Computed values

Compound  Symmetry  experimental value  Functional  n (HSE06)  HSE06 birefringence
In₂Ba₃O₆  I4/mmm  -  HSE06, on the structure from r2SCANh, of the electrons alone, at long wavelengths  1.984  0.050
Ca3Ga2Ge3O12  Ia-3d  refractive index = 1.846 (at 589 nm)  HSE06, on the structure from r2SCANh, of the electrons alone, at long wavelengths  1.827  0.000
zinc-blende InP  F-43m  refractive index = 3.4  HSE06, on the structure from B3LYP, of the electrons alone, at long wavelengths  3.087  0.000
Zr₃GeO₈  I-42m  -  HSE06, on the structure from r2SCANh, of the electrons alone, at long wavelengths  2.118  0.073